Computed values

According to DFT-PBEsol, Ru at the coincidence interface of Rh(111) with Ti-terminated TiN(111) (one solute atom per 1.00 nm², matched at 16:13 surface cells, rotated by 13.9°, TiN strained by -0.4% and -0.4%) (remark: the same calculation in r2SCAN missed its lab check; an idealized interface, with no sites tried inside the TiN; the conductor would break within itself first) has a change in ideal work of separation per segregant atom, Rice-Wang thermodynamic model, segregant on the TiN fracture surface (negative if embrittling) of 0.34 eV.
At the RPBE level, interstitial N at the metastable form of the Σ5 (310)[001] symmetric tilt grain boundary in θ-CuAl2 (one solute atom per 0.91 nm²) (remark: not checked against measurements; a lower structure may exist) shows a free-surface minus interface segregation energy per solute atom (Rice-Wang, negative = embrittling), with the solute at its as-cleaved surface site of 0.69 eV.
At the DFT-r2SCAN level, C at the coincidence interface of Cu(111) with Ta-terminated WC-type TaN(0001) (one solute atom per 0.66 nm², matched at 4:3 surface cells, rotated by 30°, TaN strained by -0.6% and -0.6%) (remark: this method missed its lab check; an idealized interface, with no sites tried inside the TaN; the two sides sheared, so it depends on the coverage; the host has moments that may be an artifact; the conductor would break within itself first) shows a change in ideal work of separation per segregant atom, Rice-Wang thermodynamic model, segregant on the TaN fracture surface (negative if embrittling) of -0.90 eV and a W_sep(segregated) − W_sep(clean) per unit area, solute on the TaN fracture surface of -0.22 J m-2.
At the RPBE level, interfacial H in the Mo(110)/SiO2(0001) coincidence interface (crystalline SiO2, α-quartz structure, O-terminated) (one solute atom per 1.19 nm², matched at 17:6 surface cells, rotated by 4.7°, SiO2 strained by -0.9% and -4.3%) (remark: the same calculation in r2SCAN missed its lab check; an idealized interface, with no sites tried inside the SiO2; the partner has distorted; the conductor would break within itself first; the fracture surfaces are metastable; the bare oxygen-rich face may have a lower form) shows a Rice-Wang change in work of separation per solute atom, solute on the Mo fracture surface (negative if embrittling) of -0.47 eV.
According to RPBE, TiSi2 (Strukturbericht C54), (011) twin boundary, C on Si site (one solute atom per 1.13 nm², with a the shortest axis and c the longest) (remark: not checked against measurements; the fracture surfaces are metastable) has a Δ(2γ_int) per solute atom in the Rice-Wang model, solute at its most stable site on either fracture surface (negative = embrittling) of -1.92 eV.
At the DFT-PBEsol level, Re at the Σ7 (321)[-111] STGB of bcc Mo (one solute atom per 0.93 nm²) (remark: only its sign in r2SCAN was checked against measurements) shows a Δ(2γ_int) per solute atom in the Rice-Wang model, solute at its most stable site on either fracture surface (negative = embrittling) of 0.24 eV.
At the RPBE level, Sn at the coincidence interface of Cu(111) with Ti(0001) (one solute atom per 0.66 nm², matched at 4:3 surface cells, rotated by 30°, Ti strained by -0.6% and -0.6%) (remark: the same calculation in r2SCAN missed its lab check; an idealized interface, with no sites tried inside the Ti; the conductor would break within itself first) shows a Rice-Wang change in work of separation per solute atom, solute on the Ti fracture surface (negative if embrittling) of -1.02 eV.
At the DFT-r2SCAN level, RhAl (CsCl prototype), Σ3 (111)[1-10] symmetric tilt grain boundary, W on Al site (one solute atom per 0.61 nm²) (remark: not checked against measurements; the fracture surfaces are metastable) shows a Δ(2γ_int) per solute atom in the Rice-Wang model, solute at its most stable site on either fracture surface (negative = embrittling) of -1.42 eV, a work of separation with solute minus that without, per area (solute at the most stable site of either fracture surface) of -0.37 J m-2 and a surface binding energy of the solute with respect to a substitutional site in bulk RhAl, most stable site on either fracture surface, negative for binding of -1.95 eV.